First-principles data

We ran r²SCAN+U on NiTiO₅P in C2/c and found that its maximum on-site magnetic moment is 1.72 μ_B, its μ0M is 0.39 T and its E(lowest non-FM order) − E(FM) is 1 meV per magnetic atom. We ran r²SCAN+U on VPO₃ in P-31c and found that its maximum on-site magnetic moment is 2.35 μ_B, its μ0M is 0.61 T and its E(lowest non-FM order) − E(FM) is 2 meV per magnetic atom. We ran r²SCAN+rVV10 on TcAg₂Br₆ in R-3 and found that its maximum on-site magnetic moment is 2.12 μ_B, its μ0M is 0.00 T and its E(lowest non-FM order) − E(FM) is -19 meV per magnetic atom. When Gd₃TlO₆ in C2/m is calculated with r2SCAN meta-GGA, the maximum on-site magnetic moment is 6.85 μ_B, the μ0M is 0.00 T and the E(lowest non-FM order) − E(FM) is -2.7 meV per magnetic atom.